compound & symmetry & functional & wavelength (dip in reflectance) [nm] & reflectance (dip in reflectance) [%] \\
\hline
Sc3Ni2Ga9 & Immm & r²SCAN & 410 & 52 \\
Ca2PtSn3 & Fmmm & r²SCAN & 420 & 42 \\
tetragonal AuGa$_2$Li$_2$Mg$_2$Pd & #115 & r²SCAN & 490 & 9 \\
rhombohedral Ba$_2$CuPd & #160 & r²SCAN+rVV10 & 500 & 34 \\
tetragonal Ga$_4$Rh$_3$Sr$_2$Zn & #115 & r²SCAN & 550 & 53 \\
Sr2Ga7Si & P-4m2 & r²SCAN & 540 & 58 \\
orthorhombic Mg$_3$Ni$_2$Tb$_2$ & #65 & r²SCAN & 390 & 56 \\
monoclinic Ca$_2$MgScSe$_4$ & #10 & r²SCAN & 690 & 9 \\
MgAg5In2 & I4/mmm & r²SCAN & 460 & 62 \\
tetragonal GaZr$_5$ & #123 & r²SCAN & 460 & 49 \\
tetragonal Ni$_2$RuV & #123 & r²SCAN & 480 & 66 \\
LaY3 & P63/mmc & r²SCAN & 670 & 54 \\